Simulation summary

Calculations on the (10-10) surface of Rb3Sb2Br9 (P-3m1) (ending in half a plane of RbBr over 2 Br) with r²SCAN+rVV10 yield an isotropic surface stress f (tensile positive) of 0.0 N/m.

With r2SCAN, we obtain for a (102)-oriented surface of SrHfPt (#129) (Pt termination above Sr and Hf) an isotropic surface stress f (tensile positive) of 0.4 N/m.

With r²SCAN+rVV10, we obtain for a (011)-oriented surface of CaSn₂F₆ (#2) (SnF termination above F, F and CaF) an isotropic surface stress f (tensile positive) of 0.1 N/m.

Calculations on a (10-11)-oriented surface of MoRu₃ (#194) (2 Ru termination above MoRu) with r2SCAN yield an isotropic surface stress f (tensile positive) of 3.4 N/m.